Computed values

[DFT-PBEsol] Fe transport along the Σ9 (221) symmetric [1-10]-tilt grain boundary in face-centered cubic Cu (remark: the same calculation in r2SCAN missed its lab check): migration barrier of the pair of substitutional Fe and a vacancy on Cu sites (along [1-10]) = 0.45 eV, migration barrier of the pair of substitutional Fe and a vacancy on Cu sites (along [11-4]) = 0.45 eV, migration barrier of the Fe interstitial or interstitialcy (along [1-10]) = 0.32 eV, migration barrier of the Fe interstitial or interstitialcy (along [11-4]) = 0.59 eV